Simulation summary

* SnZnTe$_{2}$ [No. 160]: r²SCAN+rVV10 (remark: doubtful: the gap is so narrow that the bands may be inverted) electron band mass 0.26 m_0
* Na$_{2}$CaGeCl$_{6}$ [No. 146]: DFT-PBEsol electron band mass 1.32 m_0
* magnesium metagermanate (MgGeO$_{3}$) [No. 51]: rev-vdW-DF2 electron band mass 0.32 m_0
* MgCd2HgTe4 [I-42m]: DFT-PBEsol electron band mass 0.07 m_0
* Fr$_{6}$O$_{2}$IBr [No. 187]: HLE17 electron band mass 0.35 m_0
* BaSn$_{2}$O$_{3}$ [No. 15]: AM05 (remark: doubtful) electron band mass 0.63 m_0
* Mg2ZnSTe2 [Imm2]: DFT-PBEsol electron band mass 0.18 m_0
* CsRbH$_{2}$Cl$_{4}$ [No. 97]: PBEsol+D3 electron band mass 0.42 m_0
* Cs$_{2}$PuBr$_{6}$ [No. 164]: DFT-PBEsol (remark: doubtful: the gap is so narrow that the bands may be inverted) electron band mass 2.49 m_0
* CsLi$_{2}$P [No. 166]: DFT-r2SCAN electron band mass 0.30 m_0
* VBiO$_{5}$ [No. 15]: LDA+U electron band mass 1.57 m_0
* RbIrTe2 [P63/mmc]: DFT-PBEsol electron band mass 0.23 m_0
* Pb$_{6}$S$_{2}$Te$_{3}$Se [No. 38]: DFT-r2SCAN electron band mass 0.42 m_0
* Sr$_{2}$Al$_{3}$GaS$_{4}$Se$_{4}$ [No. 6]: r²SCAN+D4 electron band mass 0.69 m_0
* BeCd$_{3}$ZnTe$_{5}$ [No. 160]: SOGGA electron band mass 0.09 m_0
* Pb$_{2}$CdSSe$_{2}$ [No. 44]: vdW-DF3-opt2 (remark: doubtful) electron band mass 0.17 m_0
* KNaYScTe$_{4}$ [No. 10]: DFT-PBEsol (remark: doubtful) electron band mass 0.54 m_0
* BiSbO$_{3}$ [No. 33]: DFT-r2SCAN electron band mass 0.54 m_0
* FrLuS$_{2}$ [No. 194]: r²SCAN+SOC electron band mass 0.44 m_0
* KTlTe$_{2}$ [No. 140]: r²SCAN+D3(BJ) (remark: doubtful: the gap is so narrow that the bands may be inverted) electron band mass 0.18 m_0
* Cs$_{2}$Ag$_{2}$HfSe$_{4}$ [No. 21]: DFT-r2SCAN electron band mass 0.35 m_0
* CuYTe$_{2}$ [No. 122]: SCAN+rVV10 electron band mass 1.35 m_0
* Cs$_{2}$AcLaSe$_{4}$ [No. 10]: DFT-r2SCAN (remark: doubtful) electron band mass 0.56 m_0
* TlMgZnBO$_{3}$Br$_{2}$ [No. 146]: DFT-PBEsol electron band mass 0.56 m_0